Simulation summary

monoclinic AsBr3Sb2Sr6 (space group C2/m, no. 12) by r²SCAN+D3(BJ) → mean electronic relative permittivity 5.390, long-wavelength refractive index (mean over directions) 2.321
KNaTeBrCl5 (space group P1) by PBEsol → mean electronic relative permittivity 3.093, long-wavelength refractive index (mean over directions) 1.759
orthorhombic Bi2O7Sr2 (space group Imma, no. 74) by r²SCAN+D4 (remark: doubtful) → mean electronic relative permittivity 4.856, long-wavelength refractive index (mean over directions) 2.204
cubic AuHfIn (space group F-43m, no. 216) by PBEsol (remark: doubtful) → mean electronic relative permittivity 21.58, long-wavelength refractive index (mean over directions) 4.645
monoclinic BaGeSe4Sr (space group Pm, no. 6) by PBEsol (remark: doubtful) → mean electronic relative permittivity 6.484, long-wavelength refractive index (mean over directions) 2.546
CaO3 (space group Aea2), +0.5% biaxial strain in the (001) plane by AK13 → mean electronic relative permittivity 2.734, long-wavelength refractive index (mean over directions) 1.654
cubic AgBrCl3Na3 (space group Pm-3m, no. 221) by r2SCAN → mean electronic relative permittivity 2.992, long-wavelength refractive index (mean over directions) 1.730, birefringence (extraordinary less ordinary index) 0.000
rhombohedral Li2Na2P2Sr (space group R-3m, no. 166) by SG4 (remark: doubtful) → mean electronic relative permittivity 7.901, long-wavelength refractive index (mean over directions) 2.811
monoclinic Cl4F2Na2Sn (space group C2/m, no. 12) by r2SCAN → mean electronic relative permittivity 2.602, long-wavelength refractive index (mean over directions) 1.613
rhombohedral AlAsCdSe (space group R3m, no. 160) by r2SCAN → mean electronic relative permittivity 7.460, long-wavelength refractive index (mean over directions) 2.731
tetragonal BInN2 (space group P-4m2, no. 115), P = 3 GPa by PBEsol (remark: doubtful) → mean electronic relative permittivity 8.144, long-wavelength refractive index (mean over directions) 2.854
trigonal BrClH2O2Pb2 (space group P3m1, no. 156) by LDA → mean electronic relative permittivity 4.768, long-wavelength refractive index (mean over directions) 2.183, birefringence (extraordinary less ordinary index) 0.105
cubic strontium hexafluoroplumbate (space group Fm-3m, no. 225) by r2SCAN → mean electronic relative permittivity 1.915, long-wavelength refractive index (mean over directions) 1.384, birefringence (extraordinary less ordinary index) 0.000
orthorhombic K2MgNa2P4Zn3 (space group Fmm2, no. 42) by r²SCAN+D4 → mean electronic relative permittivity 7.038, long-wavelength refractive index (mean over directions) 2.653
Na2YInI6 (space group R3) by r2SCAN → mean electronic relative permittivity 4.022, long-wavelength refractive index (mean over directions) 2.006
hexagonal HLuTe (space group P-6m2, no. 187) by r²SCAN+D4 → mean electronic relative permittivity 10.06, long-wavelength refractive index (mean over directions) 3.172
tetragonal AsBr5Cs2 (space group I4mm, no. 107) by PBEsol → mean electronic relative permittivity 3.535, long-wavelength refractive index (mean over directions) 1.880, birefringence (extraordinary less ordinary index) -0.180
orthorhombic BGa3P3Sb (space group Amm2, no. 38) by PBEsol (remark: doubtful) → mean electronic relative permittivity 12.02, long-wavelength refractive index (mean over directions) 3.466
tetragonal Ca4Li2NPSe2 (space group I4/mmm, no. 139) by r²SCAN+D3(BJ)-ATM → mean electronic relative permittivity 6.026, long-wavelength refractive index (mean over directions) 2.455
monoclinic indium(III) sulfide (space group C2/m, no. 12), +3% biaxial strain parallel to (001), zero out-of-plane strain by PBEsol (remark: doubtful) → mean electronic relative permittivity 8.289, long-wavelength refractive index (mean over directions) 2.879; vs experiment: In2S3 (γ, P-3m1): refractive index 2.84 (300 K, Sb-doped); unstrained In2S3 (I41/amd): electronic permittivity 6.5
CdGa4P4Se (space group R3m), -0.5% uniaxial strain along [0001] by PBEsol (remark: doubtful) → mean electronic relative permittivity 10.37, long-wavelength refractive index (mean over directions) 3.220
Ba3CaSe4 (space group P4/mmm) by LDA → mean electronic relative permittivity 5.547, long-wavelength refractive index (mean over directions) 2.355, birefringence (extraordinary less ordinary index) 0.004
tetragonal Al2As5GaIn2 (space group I-4m2, no. 119) by r²SCAN+D3(BJ)-ATM (remark: doubtful) → mean electronic relative permittivity 10.36, long-wavelength refractive index (mean over directions) 3.218
trigonal Na2Se2Sr (space group P-3m1, no. 164) by PBEsol → mean electronic relative permittivity 4.540, long-wavelength refractive index (mean over directions) 2.131, birefringence (extraordinary less ordinary index) -0.033